Calculated properties

PET-OMat-S (machine-learned potential) gives Ag3TeS3 (P21/m) (remark: without LO-TO splitting) a highest optical phonon frequency at Γ of 349 1/cm.
vdW-DF2 gives the neutral Zn vacancy in tetragonal Zn2AgPd9 (P4/mmm) (48-atom simulation cell) a density of electronic states g(E) within roughly 0.4 eV on either side of the Fermi level of 0.881 states/eV per atom.
HSE06 hybrid DFT predicts that a (10-10) film of Ta2NbP3 (about 10 Å thick ({11-20} on the underlying hexagonal axes), with Mo for the outermost Ta) has a work function φ of 4.2 eV.
rVV10 gives the neutral Se vacancy (site 7 of 9) in triclinic Ta2Se9 (P-1) (Ta-rich limit, 44-atom supercell) a formation energy of 0.2 eV.
HSE06 hybrid DFT predicts that Zn incorporated on the In sublattice in hexagonal InZrSc (P6_3/mmc) (1/12 substitution) (remark: doubtful: the cells may differ in a second way, such as a distortion that only some of them made, so their differences needn't come from the stated change) has a substitutional energy of 0.4 eV.
vdW-DF2 gives triclinic SbAsN2O2 (P1) a cell volume per atom of 19 Å³ per atom.
r2SCAN meta-GGA predicts that hexagonal Co11Ir3 (P-6m2) has a density of electronic states g(E) within roughly 0.4 eV on either side of the Fermi level of 0.916 states/eV per atom, a spin polarisation near the Fermi level of -46.37 % and a maximum spin magnetic moment on a single atom of 2.000 μ_B.
HSE06 hybrid DFT predicts that a neutral As vacancy (site 1 of 2) in Sc5TiAs6 (C2/m) (36-atom cell, from the pure elements) (remark: doubtful: it includes the strain energy of another functional's geometry) has a formation energy of 3.5 eV.
optB86b-vdW gives rhombohedral Ni7Ca3Ge2 (R-3m) (remark: doubtful: it includes the strain energy of another functional's geometry) an E_f of -0.4 eV atom⁻¹.
r2SCAN meta-GGA predicts that the neutral Ag vacancy (next to 2 Ag, 6 In and 2 Sn) in monoclinic SnIn5Ag3 (Cm) (27 atoms per supercell, pure elements as reference) has a formation energy of 0.0 eV.
HSE06 hybrid DFT gives a neutral In vacancy (site 1 of 6) in In6NP3As2 (Cm) (36-atom cell) a calculated highest occupied to lowest unoccupied eigenvalue gap of 0.000 eV.
r2SCAN meta-GGA gives the (001) surface of SbP5 (P21/m) (16.3 Å film) a mean nearest-neighbour distance of 2.264 Å, a z_max − z_min of the slab's atomic positions of 16.33 Å and a shortest interatomic distance d_min of 2.186 Å.